Q: What does hybrid DFT (HSE06) give for FeTcF6 (P-1, no. 2)?
A: The magnitude of the largest Fe magnetic moment within atomic spheres is 3.49 μ_B and the magnitude of the largest Tc magnetic moment within atomic spheres is 1.76 μ_B.